DFT results

Calculations on SrWN3 (space group P1) with r2SCAN yield an electrons' distance to the next band at their edge of 1.62 eV, a holes' least distance to the next band, among the states near their edge of 0.52 eV, a hole mass in the lightest direction of 1.08 mₑ, a hole mass in the heaviest direction of 32.81 mₑ, a distance from the holes' edge to the other spin's of 0.00 eV and a holes' distance to the next band at their edge of 0.93 eV.
With r2SCAN, we obtain for LuRhO3 (space group Pnma) an electrons' distance to the next band at their edge of 0.05 eV, a holes' least distance to the next band, among the states near their edge of 0.00 eV, a hole mass in the lightest direction of 2.70 mₑ, a hole mass in the heaviest direction of 3.56 mₑ, a distance from the holes' edge to the other spin's of 0.00 eV and a holes' distance to the next band at their edge of 0.02 eV.
Calculations on Ba2In2Se5 (space group Pbca) with r2SCAN+rVV10 yield an electrons' distance to the next band at their edge of 0.41 eV, a holes' least distance to the next band, among the states near their edge of 0.00 eV, a hole mass in the lightest direction of 0.50 mₑ, a hole mass in the heaviest direction of 2.32 mₑ, a distance from the holes' edge to the other spin's of 0.00 eV and a holes' distance to the next band at their edge of 0.19 eV.
With r2SCAN+rVV10, we obtain for Sc3InS6 (space group R3) an electrons' distance to the next band at their edge of 0.82 eV, a holes' least distance to the next band, among the states near their edge of 0.00 eV, a hole mass in the lightest direction of 0.52 mₑ, a hole mass in the heaviest direction of 1.28 mₑ, a distance from the holes' edge to the other spin's of 0.00 eV and a holes' distance to the next band at their edge of 0.08 eV.
Calculations on Te2O5 (space group P21) with r2SCAN+rVV10 yield an electrons' distance to the next band at their edge of 2.20 eV, a holes' least distance to the next band, among the states near their edge of 0.18 eV, a hole mass in the lightest direction of 2.18 mₑ, a hole mass in the heaviest direction of 6.57 mₑ, a distance from the holes' edge to the other spin's of 0.00 eV and a holes' distance to the next band at their edge of 0.53 eV.
With r2SCAN, we obtain for laurionite-type Pb(OH)I an electrons' distance to the next band at their edge of 0.47 eV, a holes' least distance to the next band, among the states near their edge of 0.00 eV, a hole mass in the lightest direction of 0.60 mₑ, a hole mass in the heaviest direction of 5.48 mₑ, a distance from the holes' edge to the other spin's of 0.00 eV and a holes' distance to the next band at their edge of 0.16 eV.
Calculations on PbSi3O8 (space group P3221) with r2SCAN yield an electrons' distance to the next band at their edge of 0.55 eV, a holes' least distance to the next band, among the states near their edge of 0.01 eV, a hole mass in the lightest direction of 2.62 mₑ, a hole mass in the heaviest direction of 34.97 mₑ, a distance from the holes' edge to the other spin's of 0.00 eV and a holes' distance to the next band at their edge of 0.05 eV.
Calculations on Rb2AlF5 (space group P4/mmm) with r2SCAN yield an electrons' distance to the next band at their edge of 2.65 eV, a holes' least distance to the next band, among the states near their edge of 0.21 eV, a hole mass in the lightest direction of 24.55 mₑ, a hole mass in the heaviest direction of 28.71 mₑ, a distance from the holes' edge to the other spin's of 0.00 eV and a holes' distance to the next band at their edge of 0.25 eV.
With r2SCAN, we obtain for HfW2O8 (space group C2/c) an electrons' distance to the next band at their edge of 0.47 eV, a holes' least distance to the next band, among the states near their edge of 0.00 eV, a hole mass in the lightest direction of 2.17 mₑ, a hole mass in the heaviest direction of 10.26 mₑ, a distance from the holes' edge to the other spin's of 0.00 eV and a holes' distance to the next band at their edge of 0.09 eV.
With r2SCAN, we obtain for cubic GaP an electrons' distance to the next band at their edge of 0.58 eV, a holes' least distance to the next band, among the states near their edge of 0.00 eV, a hole mass in the lightest direction of 0.40 mₑ, a hole mass in the heaviest direction of 0.40 mₑ, a distance from the holes' edge to the other spin's of 0.00 eV and a holes' distance to the next band at their edge of 0.00 eV. Experiment gives it a hole mass of 0.67 m_e (sphalerite).
Calculations on BaWN3 (space group P21/c) with r2SCAN yield an electrons' distance to the next band at their edge of 0.44 eV, a holes' least distance to the next band, among the states near their edge of 0.00 eV, a hole mass in the lightest direction of 0.63 mₑ, a hole mass in the heaviest direction of 4.62 mₑ, a distance from the holes' edge to the other spin's of 0.00 eV and a holes' distance to the next band at their edge of 0.14 eV.
With r2SCAN, we obtain for orthorhombic CaHfO3 an electrons' distance to the next band at their edge of 0.16 eV, a holes' least distance to the next band, among the states near their edge of 0.00 eV, a hole mass in the lightest direction of 0.69 mₑ, a hole mass in the heaviest direction of 3.67 mₑ, a distance from the holes' edge to the other spin's of 0.00 eV and a holes' distance to the next band at their edge of 0.05 eV.
With r2SCAN+rVV10, we obtain for RbCdGeAs2 (space group P-1) an electrons' distance to the next band at their edge of 0.50 eV, a holes' least distance to the next band, among the states near their edge of 0.30 eV, a hole mass in the lightest direction of 0.39 mₑ, a hole mass in the heaviest direction of 18.78 mₑ, a distance from the holes' edge to the other spin's of 0.00 eV and a holes' distance to the next band at their edge of 0.49 eV.
Calculations on double perovskite Cs2AgAsCl6 with r2SCAN+rVV10 yield an electrons' distance to the next band at their edge of 2.28 eV, a holes' least distance to the next band, among the states near their edge of 0.94 eV, a hole mass in the lightest direction of 0.42 mₑ, a hole mass in the heaviest direction of 0.42 mₑ, a distance from the holes' edge to the other spin's of 0.00 eV and a holes' distance to the next band at their edge of 1.04 eV.